First-principles data

Calculations on cubic Fe₃O₄(100) on rhombohedral NaYS₂(101̄4) with r²SCAN+rVV10 (remark: this method failed a lab check: work of separation) yield an interface separation energy of 1.03 J m-2.
Calculations on wurtz-stannite Cu₂ZnSiS₄(110) on SnSe(100) [Pnma] with r²SCAN+rVV10 yield an interface separation energy of 0.34 J m-2, a shortest interfacial contact distance of 2.64 Å and an interface dipole of 0.57 eV.
Calculations on cubic MgPd(110) on tetragonal ZrO₂(100) with r²SCAN+rVV10 (remark: this method failed a lab check: work of separation) yield an interface separation energy of 1.26 J m-2.
Calculations on the Cu₃Au(111)/HfSiO₄(101) (zircon structure) interface with r²SCAN+rVV10 (remark: this method failed a lab check: a work of adhesion's change between two substrates) yield a work of interfacial separation per unit area of 0.97 J m-2, a work of adhesion (lesser of the work of separation and twice the metal surface energy) of 0.97 J m-2 and an angle of contact of 114 degrees.
Calculations on tetragonal W₅Si₃(110) on orthorhombic SrV₂O₆(001) with r²SCAN+rVV10 (remark: this method failed a lab check: work of separation) yield an interface separation energy of 1.83 J m-2.
With r²SCAN+rVV10, we obtain for anti-Ruddlesden-Popper Ca₄P₂O(101) on orthorhombic Ag₃PSe₄(010) an interface separation energy of 1.09 J m-2, a shortest interfacial contact distance of 2.32 Å and an interface dipole of -1.71 eV.
With r²SCAN+rVV10, we obtain for tetragonal TaO₂(100) on columbite MgNb₂O₆(100) (remark: this method failed a lab check: work of separation) an interface separation energy of 1.06 J m-2.
With r²SCAN+rVV10, we obtain for Fm-3m KF(100) on Cc Ga2Se3(010) an interface separation energy of 0.40 J m-2, a shortest interfacial contact distance of 1.87 Å and an interface dipole of -1.64 eV.
Calculations on cubic YSb(100) on L21 Co₂FeAl(100) with r²SCAN+rVV10 yield an interface separation energy of 2.29 J m-2, a shortest interfacial contact distance of 2.45 Å and a contact potential difference V_CPD of -0.11 eV.
With r²SCAN+rVV10, we obtain for the Pd(001)/CdF₂(110) (fluorite structure) interface (remark: this method failed a lab check: a work of adhesion's change between two substrates) a work of interfacial separation per unit area of 1.16 J m-2, a work of adhesion (lesser of the work of separation and twice the metal surface energy) of 1.16 J m-2 and an angle of contact of 116 degrees.
With r²SCAN+rVV10, we obtain for the CoAl(110)/ZnO(101̄0) (wurtzite structure) interface (remark: this method failed its lab check) a work of interfacial separation per unit area of 1.79 J m-2, a work of adhesion (lesser of the work of separation and twice the metal surface energy) of 1.79 J m-2 and an angle of contact of 109 degrees.
Calculations on P-3m1 NiTe2(0001) on P42/nmc Zn3P2(101) with r²SCAN+rVV10 (remark: this method failed a lab check: work of separation) yield an interface separation energy of 0.62 J m-2.
With r²SCAN+rVV10, we obtain for orthorhombic Ta₃N₅(001) on rocksaline MgMoN₂(0001) an interface separation energy of 3.08 J m-2, a shortest interfacial contact distance of 1.97 Å and an interface dipole of 0.30 eV.
Calculations on cubic Sc₃InN(100) on CrB-type NiB(010) with r²SCAN+rVV10 yield an interface separation energy of 2.72 J m-2, a shortest interfacial contact distance of 2.27 Å and a contact potential difference V_CPD of -1.80 eV.
Calculations on tetragonal MgF₂(110) on hexagonal CdS(101̄0) with r²SCAN+rVV10 yield an interface separation energy of 0.79 J m-2, a shortest interfacial contact distance of 2.29 Å and an interface dipole of 0.27 eV.
With r²SCAN+rVV10, we obtain for P63/mmc Hf2S(0001) on Pm-3m MgPd(111) an interface separation energy of 3.61 J m-2, a shortest interfacial contact distance of 2.57 Å and a contact potential difference V_CPD of 0.05 eV.